First-principles data

Q: What does vdW-DF-cx give for CuAgO$_2$ (space group P2$_1$/c)?
A: The energy of formation is -0.53 eV per atom.